DFT results

r2SCAN+rVV10 predicts that the reaction O-BEt2* + NH3 → O-BEt(NH2)* + C2H6 (co-reactant's ligand exchange; following O-H* + BEt3 → O-BEt2* + C2H6; the grafted B is bonded to one O of the surface) on α-cristobalite SiO2(101) surface with 4.9 single silanol groups/nm² (1.63 nm² surface cell) has a zero-point correction to the activation barrier (from the adsorbed state) of -0.11 eV, a zero-point correction to the transition-state energy (relative to the separated reactants) of 0.05 eV, a zero-point correction to the adsorption energy before reaction of 0.16 eV and a zero-point correction to the reaction energy (from the separated reactants to the separated products) of 0.08 eV.